Computed values

Compound & Case & Method & net magnetic moment μ [Bohr magnetons per atom] & experimental value \\
\hline
MnP-type iron(III) phosphide & ε$_{biax}$ = +2% in the (010) plane & PBEsol & 0.00 & - \\
CaCu5-type LaCo$_5$ & uniaxial strain ε = +1% along [1$\bar{1}$00] & rVV10 & 1.10 & unstrained LaCo5 (CaCu5 type, P6/mmm): saturation moment per atom = 1.18 μB (4.2 K) \\